Simulation summary

Calculations on ThTl<sub>2</sub> intermetallic (space group Imma, No. 74) with r2SCAN meta-GGA yield a net magnetic moment of 0.0 μB/atom. With anisotropic Eliashberg theory in PBEsol, we obtain for YAgAl<sub>2</sub> intermetallic (space group R-3m, No. 166) a superconducting temperature by anisotropic Eliashberg theory of 0.5 K. With isotropic Eliashberg theory in PBEsol, we obtain for CaInSn<sub>2</sub> intermetallic (space group P4/mmm, No. 123) a superconducting temperature by isotropic Eliashberg theory of 3.0 K. With HSE06 hybrid DFT, we obtain for RbLiCl2 (space group Cmcm) a calculated least direct gap of 6.61 eV. Calculations on the barium tantalum niobium oxide BaTaNbO<sub>6</sub> (space group Pc, No. 7) with r2SCAN meta-GGA yield a formation energy of -3.2 eV/atom. With HSE06 hybrid DFT, we obtain for CsTlF2 (space group P4mm) a calculated least direct gap of 4.40 eV. Calculations on Sc3Ir3SnP2 (space group P-6m2) with r2SCAN meta-GGA yield a net magnetic moment of 0.0 μB/atom. Calculations on PbBrCl (space group Pmn21) with r2SCAN meta-GGA yield a density of 5.12 g/cm³ and an energy above competing phases of 40 meV/atom. Calculations on ordered SrMgSb<sub>1.5</sub>As<sub>0.5</sub> (space group P4mm, No. 99) with r2SCAN meta-GGA yield a volume of 29 Å³/atom. With r2SCAN+rVV10, we obtain for Ca3PtN (space group Cmcm) a volume of 21 Å³/atom. With r2SCAN meta-GGA, we obtain for scheelite-type erbium tantalate (remark: 4f levels left out) a calculated band gap of 4.9 eV. With r2SCAN+rVV10, we obtain for LaAu intermetallic (space group Cmcm, No. 63) a formation energy of -0.9 eV/atom. With r2SCAN meta-GGA, we obtain for sinoite (disilicon dinitride oxide) a hole mass in the heaviest direction of 5.72 mₑ, a holes' distance to the next band at their edge of 0.83 eV, an electrons' least distance to the next band, among the states near their edge of 1.33 eV and a holes' least distance to the next band, among the states near their edge of 0.37 eV. Measurements on CuGaS2 (I-42d) find an electron mass of 0.13 m_e (phase-shift-difference). Calculations on chalcopyrite copper gallium disulfide (space group I-42d, No. 122) with r2SCAN meta-GGA yield a mean electron effective mass of 0.20 m_e. With DFT (PBE), we obtain for BiF3 (space group Fm-3m) a net magnetic moment of 0.0 μB/atom. Calculations on Li5Mg7Au4 (space group P-43m) with r2SCAN meta-GGA yield a net magnetic moment of 0.0 μB/atom. With r2SCAN meta-GGA, we obtain for CaRhGeH (space group P-6m2) a calculated band gap of 0.0 eV. With r2SCAN meta-GGA, we obtain for α-germanium(IV) nitride a volume of 12 Å³/atom. With r2SCAN+rVV10, we obtain for the calcium nickel nitride Ca<sub>2</sub>NiN<sub>2</sub> (space group I4/mmm, No. 139) a density of 3.66 g/cm³ and a cohesive energy of 4.68 eV/atom. Calculations on the palladium silver hydride Pd<sub>2</sub>AgH<sub>2</sub> (space group I4/mmm, No. 139) with r2SCAN meta-GGA yield a net magnetic moment of 0.0 μB/atom. Calculations on K3Cu3As2 (space group R-3m) (temperature: 600, bands: hse06, doping: 20) with Boltzmann transport at a constant relaxation time (r2SCAN's bands fitted to HSE06's, with spin-orbit coupling) yield a Seebeck coefficient with 10²⁰ holes per cm³ at 600 K from the bands alone of 357 μV/K, a conductivity mass with 10²⁰ holes per cm³ at 600 K of 1.35 mₑ, a complexity factor with 10²⁰ holes per cm³ at 600 K of 4.6, a peak power factor with holes at 600 K for 10 fs of 50.7 μW/(cm K²), a peak power factor with holes at 600 K for 10 fs along the best axis of 81.0 μW/(cm K²) and a ratio of the best axis's peak power factor with holes at 600 K to the worst axis's at that doping of 2.3. Experimentally, CdAs2 (I4122) has a density of 5.86 g/cm³ (293 K). Calculations on CdAs<sub>2</sub> (cadmium diarsenide) (space group Pna2<sub>1</sub>, No. 33) with r2SCAN+D4 yield a density of 5.35 g/cm³ and an energy above competing phases of 15 meV/atom. With PBEsol with the coupling to phonons, we obtain for the platinum lead germanide Pt<sub>5</sub>PbGe (space group P4/mmm, No. 123) a Sommerfeld coefficient γ of 2.22 mJ/(mol K²). Calculations on the yttrium aluminum germanide Y<sub>5</sub>AlGe<sub>2</sub> (space group Cmcm, No. 63) with r2SCAN meta-GGA yield a volume of 26 Å³/atom.